Simulation summary

hexagonal MnPdGa (P63/mmc)
functional: DFT-r2SCAN
largest atom-resolved magnetic moment: 4.02 μ_B
saturation magnetisation μ_0M_s: 1.05 T
magnitude of the spin polarisation P at the Fermi energy: 1 %

tetragonal FeIBrF (P42mc)
functional: r²SCAN+rVV10
net magnetization: 0.00 μB/atom

orthorhombic LiGaSe2 (Pna21), gap: HSE06, wavelength: 589, thickness: 500
functional: r²SCAN+rVV10 with independent particles and HSE06's gap, at 589 nm
real part of the refractive index at 589 nm (provided the direct gap exceeds the photon energy): 2.45
birefringence Δn at 589 nm for a photon energy below the direct gap: 0.028

Gd3IrAuIn (P3m1)
functional: DFT-r2SCAN
net magnetization: 0.00 μB/atom

KMnAs (P4/nmm)
functional: r²SCAN+rVV10
net magnetization: 0.00 μB/atom

monoclinic NaMnI4 (Cc)
functional: DFT-r2SCAN
average volume per atom: 38.4 A^3/atom

Mn9Be5Si13 (I4mm)
functional: PBEsol+DMFT at 600 K with a fixed double counting
magnetic-ion character at the poorer band edge in DMFT, set to 0 if gapless or if a wide band determines the gap: 0.0 %
DMFT lasting moment m averaged over the Mn sites: 0.2 μ_B

trigonal ZnGaSbTe (P3m1)
functional: r²SCAN+rVV10
remark: the crystal is unstable
energy change ΔE on separating out solid tellurium: 1 eV per Te atom